Q: What does r2SCAN give for Ru3Ir [P6_3/mmc]?
A: The ρ_calc is 15.06 g/cm^3, the ΔE vs. competing phases is -10 meV per atom, the cohesive energy is 6.56 eV per atom and the density of states at the Fermi energy is 0.74 per eV per atom.

Q: What does r²SCAN+rVV10 give for KAlSb4 [Pnma]?
A: The ρ_calc is 4.66 g/cm^3, the ΔE vs. competing phases is -20 meV per atom and the cohesive energy is 2.95 eV per atom.

Q: What does r2SCAN give for HoPd2Si [Pnma]?
A: The ρ_calc is 9.75 g/cm^3, the ΔE vs. competing phases is -6 meV per atom and the density of states at the Fermi energy is 0.33 per eV per atom.

Task: estimate the r²SCAN+rVV10 result for DyBi [Fm-3m].
Answer: ρ_calc 10.03 g/cm^3, ΔE vs. competing phases -264 meV per atom and density of states at the Fermi energy 0.12 per eV per atom

Q: What does r²SCAN+U give for Sr4MnTi3O12 [Im-3m]?
A: The ρ_calc is 5.26 g/cm^3 and the ΔE vs. competing phases is 3 meV per atom.

Q: What does r2SCAN give for In2SbP [P-4m2]?
A: The ρ_calc is 5.25 g/cm^3, the ΔE vs. competing phases is 54 meV per atom and the cohesive energy is 2.94 eV per atom.

Q: What does r2SCAN give for ScHfSi2 [Amm2]?
A: The ρ_calc is 6.68 g/cm^3, the ΔE vs. competing phases is 16 meV per atom, the cohesive energy is 5.78 eV per atom and the density of states at the Fermi energy is 0.37 per eV per atom.

Q: What does r²SCAN+rVV10 give for CrSb3C8N8H20F24 [P1]?
A: The ρ_calc is 2.75 g/cm^3, the ΔE vs. competing phases is 192 meV per atom and the cohesive energy is 4.08 eV per atom.